Simulation summary

r2SCAN+rVV10 with HSE06 band edges gives Cs2S3 (010) deposited on GaAs (100) a VBO (Cs2S3 − GaAs) of -0.908 eV and a CBO (Cs2S3 − GaAs) of 0.203 eV. r2SCAN+rVV10 with HSE06 band edges predicts that InGaSb2 (100) [zincblende (110)] deposited on PbTe (100) has a VBO (InGaSb2 − PbTe) of 0.799 eV and a CBO (InGaSb2 − PbTe) of 0.527 eV.